Ti12Nb6Ir (space group R-3) by DFT (r2SCAN) => mean Ti Bader volume 14.1 Å³, mean Nb Bader volume 23.3 Å³, mean Ir Bader volume 24.4 Å³
NiP₂O₇ (space group P1̄, no. 2) by hybrid DFT (HSE06) => computed E_g^dir 1.14 eV
Ca₂MgSbAs (space group Cmc2₁, no. 36) by r2SCAN+rVV10 => elastic modulus c11 100 GPa, elastic modulus c12 29.9 GPa, elastic modulus c13 31.6 GPa, elastic modulus c22 75.4 GPa, elastic modulus c23 23.4 GPa, elastic modulus c33 64.8 GPa
LaCu2Sn2 (space group I4/mmm) by DFT (r2SCAN) => n(La 5d) per atom summed over filled states 2.2, E_F-referenced center of mass of the occupied La 5d partial DOS -2.25 eV, n(La 4f) per atom summed over filled states 0.2, E_F-referenced center of mass of the occupied La 4f partial DOS -1.60 eV, n(Cu 3d) per atom summed over filled states 9.7, E_F-referenced center of mass of the occupied Cu 3d partial DOS -3.30 eV
Cs₂PuV₃F₁₂ (space group C2/m, no. 12) by r2SCAN+U => atomic volume 16.7 A^3/atom
Ca₃FeScSi₃O₁₂ (space group Ia3̄, no. 206) by r2SCAN+U => electric field gradient (EFG) V_zz at scandium nuclei 2.29 ×10²¹ V/m², η_Q(Sc) 0.00, absolute value of the nuclear quadrupole coupling constant of scandium 12.2 MHz, highest nuclear quadrupole resonance frequency of scandium 2.61 MHz, electric field gradient (EFG) V_zz at silicon nuclei -1.68 ×10²¹ V/m², η_Q(Si) 0.51
CaSbO3 (space group R3) by hybrid DFT (HSE06) => computed band gap 3.46 eV
SrCuGa₃ (space group I4mm, no. 107) by DFT (r2SCAN) => average Sr Bader charge 1.35 e, average Cu Bader charge -0.54 e, average Ga Bader charge -0.27 e
AcBeBrF₄ (space group C2/m, no. 12) by DFT (r2SCAN) => m*_DOS (electrons) 0.49 mₑ, 300 K effective density of conduction-band states N_C 8.5e+18 cm^-3, CB1–CB2 separation 1.12 eV, m_h 1.4 mₑ, hole density-of-states effective mass 7.6 mₑ, VB effective density of states at room temperature 5.3e+20 cm^-3
CaAg₁₀Al₂ (space group Fmmm, no. 69) by DFT (r2SCAN) => interband part of Im ε(ω) at a photon energy of 0.5 eV 120, interband part of Im ε(ω) at a photon energy of 0.75 eV 74, interband part of Im ε(ω) at a photon energy of 1 eV 48, interband part of Im ε(ω) at a photon energy of 1.25 eV 31, interband part of Im ε(ω) at a photon energy of 1.5 eV 23, interband part of Im ε(ω) at a photon energy of 2 eV 11
Ni₈RuS₈ (space group Fm3̄m, no. 225) by DFT (r2SCAN) => net magnetic moment μ 0.13 μ_B/atom
C₁₀H₁₃IO₅S (space group P1̄, no. 2) by r2SCAN+rVV10 => n(C 2p) per atom summed over filled states 2.9, DOS-weighted average of E − E_VBM over occupied C 2p states -5.09 eV, n(H 1s) per atom summed over filled states 0.6, DOS-weighted average of E − E_VBM over occupied H 1s states -5.53 eV, n(O 2p) per atom summed over filled states 4.7, DOS-weighted average of E − E_VBM over occupied O 2p states -3.15 eV
CsAlBP2O8(OH) (space group P21/c) by DFT (r2SCAN) => conduction-band effective mass at 18° from the c axis 0.61 mₑ, electron effective mass along b 0.68 mₑ, effective electron mass at 18° to the a* axis 0.69 mₑ
Mg3Au4Sn (space group Im-3m) by DFT (r2SCAN) => density of electronic states at ε_F 0.29 per eV per atom
V6FeIn (space group Pm-3) by DFT (r2SCAN) => net magnetic moment μ 0.13 μ_B/atom
BaAu4Si2 (space group Cmmm) by DFT (r2SCAN) => lightness in the CIE L*a*b* color space 77, CIE 1976 a* coordinate -1, color parameter b* -3, C* value in CIELAB color space 4
Ni2Mn3W(PO4)6 (space group P1) by r2SCAN+U => shortest P–O distance 1.49 angstrom, shortest W–O distance 1.84 angstrom, shortest Mn–O distance 1.86 angstrom, shortest Ni–O distance 2.01 angstrom
Zr₂Be₂Tl (space group Cmmm, no. 65) by DFT (r2SCAN) => interband part of Im ε(ω) at a photon energy of 3 eV 14, interband part of Im ε(ω) at a photon energy of 5 eV 9.5
LaAgAl (space group C2/m, no. 12) by DFT (r2SCAN) => bare conduction-electron plasma energy E_p 3.30 eV, minimum Drude plasma frequency over polarization directions 2.59 eV, lowest-energy plasmon 11.64 eV, quasi-static Q_LSPR (−ε_1/ε_2) at 633 nm 0.12, total solar absorptance of an opaque surface 43 %, T_lum (film thickness 10 nm) 26 %
Y₆Zn₂₃P (space group Fm3̄m, no. 225) by DFT (r2SCAN) => unscreened plasma frequency 3.25 eV, root-mean-square Fermi velocity 4.80 ×10⁵ m/s, bulk resistivity × electron mean free path 24.0 ×10⁻¹⁶ Ω m²
Y₆ZnTe₅ (space group C2/m, no. 12) by r2SCAN+rVV10 => worst-axis ρ_0λ 30.7 ×10⁻¹⁶ Ω m²
Ni₃RhPt₂ (space group P4/mmm, no. 123) by DFT (r2SCAN) => bare conduction-electron plasma energy E_p 6.62 eV, minimum Drude plasma frequency over polarization directions 5.68 eV, lowest-energy plasmon 22.95 eV, quasi-static Q_LSPR (−ε_1/ε_2) at 633 nm 0.70, total solar absorptance of an opaque surface 26 %, T_lum (film thickness 10 nm) 17 %
NaTl2In3Cl6 (space group C2/m) by r2SCAN+rVV10 => E_f -1.21 eV per atom
LiEuBi (space group Pnma, no. 62) by r2SCAN+rVV10 => bulk/shear modulus ratio 1.22, speed of sound (longitudinal) 3.12 km s⁻¹, transverse speed of sound 1.96 km s⁻¹, average sound velocity 2.16 km s⁻¹, Debye temperature (Θ_D) 214 K, κ_min 0.43 W/(m K)
Fe₇Ni₅ (space group Cmmm, no. 65) by DFT (r2SCAN) => unscreened plasma frequency 6.13 eV, root-mean-square Fermi velocity 5.03 ×10⁵ m/s, bulk resistivity × electron mean free path 10.4 ×10⁻¹⁶ Ω m², lowest plasma frequency ω_p 5.93 eV, largest principal value of ω_p 6.26 eV, best-axis ρλ 8.72 ×10⁻¹⁶ Ω m²
Ba4MgSn3O12 (space group Im-3m) by DFT (r2SCAN) => magnetisation μ_0M 0.082 T, P(E_F) -100 %
SrAt₂ (space group P3̄m1, no. 164) by r2SCAN shifted to the HSE06 gap + spin-orbit coupling => long-wavelength limit of the optical refractive index n_∞ 2.06, optical dielectric constant 4.26, refractive index n (λ = 589 nm) 2.17, optical birefringence (λ → ∞) 0.016, double refraction for 589 nm light 0.022, Abbe coefficient 12
Pd₁₄AgSn (space group P4/mmm, no. 123) by DFT (r2SCAN) => PDOS(E_F) of palladium 4d orbitals per eV per atom of Pd 1.32, PDOS(E_F) of silver 4d orbitals per eV per atom of Ag 0.086, PDOS(E_F) of tin 5s orbitals per eV per atom of Sn 0.11, PDOS(E_F) of tin 5p orbitals per eV per atom of Sn 0.22
NaSnSb (space group P6₃mc, no. 186) by r2SCAN+rVV10 => elastic modulus c11 61.7 GPa, elastic modulus c12 17.3 GPa, elastic modulus c13 17.4 GPa, elastic modulus c33 29.8 GPa, elastic modulus c44 14.7 GPa
K3CdF6 (space group P21/c) by DFT (r2SCAN) => density of electronic states at ε_F 0.96 per eV per atom
C₇H₇Cl₂CuN₇ (space group P1̄, no. 2) by r2SCAN+rVV10 => valence band edge splitting ΔE_v between spin channels 0.31 eV, conduction band edge splitting ΔE_c between spin channels 2.06 eV
ordered Hf₀.₅Zr₀.₅As (space group P3̄m1, no. 164) by DFT (r2SCAN) => atomic volume 20.1 A^3/atom